First-principles data

Formula	Space group	Case	Method	Remark	Result
H-terminated Si(111) with one H per top-layer Si atom	-	etch step (*Si)SiF3 + HCl(g) → *SiH + SiClF3(g) (HCl breaking the last Si-Si back bond; once the site has reacted with 2 HF), surface unit cell of 1.15 nm²	r2SCAN+rVV10	-	zero-point correction to the adsorption energy before reaction 0.03 eV
restructured pre-fluorinated m-ZrO2(-111) carrying F, after O-to-F exchange of 4.5 O nm⁻² at 2 F per O removed	-	reaction O(surface) + 2 HF(g) → 2 F(surface) + H2O(g), surface unit cell of 1.33 nm²	r2SCAN+rVV10	not checked against measurements; a rebuilt layer, which a real surface needn't reach	mean reaction energy (from zero up to this coverage) -1.33 eV; mean reaction energy (from 3.0 per nm² up to this coverage) -1.27 eV
bare Mo(110)	-	O atom (bonded to C, and to 2 Mo of the surface) of intact adsorbed CF3COOH, coverage 0.89 per nm²	r2SCAN on r2SCAN+rVV10 geometries	-	Bader charge of O (ground state) -1.16 e; Bader charge of O (with the core hole, counting its charge) -0.75 e; adsorbate's gain of Bader electrons with the core hole (which overstates the charge transfer) 0.57
non-crystalline In–Ga–Zn oxide with [In]:[Ga]:[Zn] = 2:2:1	-	O atom (bonded to 2 In, 1 Ga and 1 Zn; 2.89 Å from the defect) at interstitial H (charge -1; as H on metal; nearest metals Zn at 1.6 Å, In at 2.3 Å, In at 2.6 Å, Ga at 3.4 Å and In at 3.6 Å)	r2SCAN meta-GGA	not checked against measurements; a learned potential made the glass; usually not the lowest form at this charge; without the cell's charged background, about 0.2 eV higher per unit of positive charge; with the core hole its sign may differ	initial-state O 1s binding-energy shift (relative to its element's mean in the defect-free film) 0.08 eV; initial-state O 1s binding-energy shift (relative to the same atom without the defect) -0.06 eV
gas-phase dissociative electron attachment e⁻ + Ru(acac)(CO) → Ru(CO)⁻ + acac	-	acac: acetylacetonato	ωB97M-V//ωB97X-D3(BJ)	not checked against measurements	thermochemical threshold energy at 0 K 2.90 eV
the reaction AlH(acac)* → AlH* + acac* on Al/Sc-terminated Al3Sc(111)	-	acac: acetylacetonate	harmonic transition-state theory on optB88-vdW//rev-vdW-DF2	the same calculation in rev-vdW-DF2 missed its lab check on barriers; DFT didn't follow the whole path	log10 of the forward rate constant in s⁻¹ (200 °C) 5.4; log10 of the forward rate constant in s⁻¹ (300 °C) 6.4; log10 of the forward rate constant in s⁻¹ (400 °C) 7.1; log10 of the backward rate constant in s⁻¹ (300 °C, per site at unit coverages) 7.5
Ru(0001) (clean surface)	-	reaction [C5H6O2]H* + Hf(OtBu)4 → [C5H6O2]Hf(OtBu)3* + tBuOH (Hf(OtBu)4 = tetrakis(tert-butoxo)hafnium) at a full inhibitor layer of acetylacetone (enol) (bound by Hacac → C5H7O2* + ½ H2; 2.5 per nm²), less one molecule per cell,, A = 1.57 nm², P = 10 Pa	transition-state theory on r2SCAN+rVV10	not checked against measurements; an unconfirmed saddle; the separated products may be too high; with estimated vibrations	log10 of the net rate per site in s⁻¹, ignoring competing reactions (150 °C) 1.5; log10 of the net rate per site in s⁻¹, ignoring competing reactions (250 °C) 0.2; log10 of the net rate per site in s⁻¹, ignoring competing reactions (350 °C) -0.6
a-Al2O3 (7.2 OH/nm²)	-	surface Al atom (bonded to 6 O; 3.5 Å below the adsorbate-free surface's top heavy atom) beside intact adsorbed CH2, 0.90 nm⁻² coverage	HSE06 ΔSCF on r2SCAN+rVV10 geometries	one small patch, and a learned potential made the glass; the surface is metastable, as it has a lower form; at best metastable, as a reacted form is lower; a bond of the surface opens	core-level Al 2p3/2 binding-energy shift (relative to the substrate's own line) -0.02 eV
decomposition of surface-bound BHOC(CH3)(CHC(CH3)(O)) to adsorbed acetylacetonate and adsorbed BH on iridium (111)	-	acac: acetylacetonate	harmonic transition-state theory on optB88-vdW//rev-vdW-DF2	the same calculation in rev-vdW-DF2 missed its lab check on barriers	log10 of the forward rate constant in s⁻¹ (200 °C) 5.1; log10 of the forward rate constant in s⁻¹ (300 °C) 6.5; log10 of the forward rate constant in s⁻¹ (400 °C) 7.5; log10 of the backward rate constant in s⁻¹ (300 °C, per site at unit coverages) 7.5
polar orthorhombic (Pca21) Hf0.5Zr0.5O2 with Y on 6.25% of the cation sites and Ta on 6.25% of the cation sites	-	(001) film at -2% biaxial strain, one quasi-random Hf14Zr14Y2Ta2O64 cell, single domain, axis 1 the long one and 3 along the polarization as counted from fluorite	r2SCAN meta-GGA	not checked against measurements	piezoelectric constant e33 -0.72 C/m²; piezoelectric constant e31 -1.03 C/m²; piezoelectric constant e32 -1.61 C/m²; piezoelectric constant e15 -0.06 C/m²; piezoelectric constant e24 0.85 C/m²
TiN	Fm-3m, no. 225	copper hopping between interstitial positions	HSE06 on r2SCAN geometries	not checked against measurements; a hybrid on so coarse a k-mesh is unreliable in a metal	migration barrier (in all three dimensions) 1.11 eV
IrSn4	I41/acd	r2SCAN structure	DFT (PBEsol)	-	mean Fermi velocity 6.89 ×10⁵ m/s